Computed values

Y<sub>3</sub>Mg<sub>3</sub>PdPtCu [P-6] | r²SCAN | 450 nm reflectance 50 % | 550 nm reflectance 60 % | 633 nm reflectance 64 % | 650 nm reflectance 64 %
PdBi [P63/mmc] | r²SCAN | 450 nm reflectance 59 % | 550 nm reflectance 68 % | 633 nm reflectance 73 % | 650 nm reflectance 74 %
LaAgAl [C2/m] | r²SCAN | 450 nm reflectance 52 % | 550 nm reflectance 57 % | 633 nm reflectance 56 % | 650 nm reflectance 56 %
Mg4PdAu5 [P4/mmm] | r²SCAN | 450 nm reflectance 74 % | 550 nm reflectance 77 % | 633 nm reflectance 80 % | 650 nm reflectance 80 %
TiFe<sub>3</sub>Co<sub>4</sub> [Pmmm] | r²SCAN | 450 nm reflectance 57 % | 550 nm reflectance 56 % | 633 nm reflectance 56 % | 650 nm reflectance 56 %
HfNb<sub>2</sub>Zn<sub>6</sub> [R-3m] | r²SCAN | 450 nm reflectance 47 % | 550 nm reflectance 51 % | 633 nm reflectance 52 % | 650 nm reflectance 53 %
Ac<sub>2</sub>MnScO<sub>6</sub> [P4/mmm] | r²SCAN+U | 450 nm reflectance 13 % | 550 nm reflectance 11 % | 633 nm reflectance 9 % | 650 nm reflectance 8 %
Zr<sub>2</sub>Pt<sub>2</sub>Ag [P4/mbm] | r²SCAN | 450 nm reflectance 45 % | 550 nm reflectance 47 % | 633 nm reflectance 49 % | 650 nm reflectance 49 %
Sc3P2Te [P63/mmc] | r²SCAN | 450 nm reflectance 38 % | 550 nm reflectance 35 % | 633 nm reflectance 31 % | 650 nm reflectance 32 %
ScIrZn<sub>2</sub> [I4/mmm] | r²SCAN | 450 nm reflectance 59 % | 550 nm reflectance 47 % | 633 nm reflectance 44 % | 650 nm reflectance 43 %
Ba<sub>2</sub>Pt<sub>4</sub>ZnGa<sub>3</sub> [P-4m2] | r²SCAN | 450 nm reflectance 44 % | 550 nm reflectance 56 % | 633 nm reflectance 61 % | 650 nm reflectance 60 %
La<sub>3</sub>PdPt<sub>3</sub> [Imm2] | r²SCAN | 450 nm reflectance 49 % | 550 nm reflectance 46 % | 633 nm reflectance 44 % | 650 nm reflectance 44 %
Ba<sub>2</sub>Pd<sub>6</sub>SiSb [R-3m] | r²SCAN | 450 nm reflectance 45 % | 550 nm reflectance 47 % | 633 nm reflectance 44 % | 650 nm reflectance 44 %
Au<sub>4</sub>Zn [I4/m] | r²SCAN | 450 nm reflectance 42 % | 550 nm reflectance 75 % | 633 nm reflectance 90 % | 650 nm reflectance 91 %
Mg2In5Bi4 [P2/m] | r²SCAN+rVV10 | 450 nm reflectance 75 % | 550 nm reflectance 75 % | 633 nm reflectance 74 % | 650 nm reflectance 74 %
Rh<sub>2</sub>MnSi [P4/mmm] | r²SCAN | 450 nm reflectance 51 % | 550 nm reflectance 54 % | 633 nm reflectance 58 % | 650 nm reflectance 57 %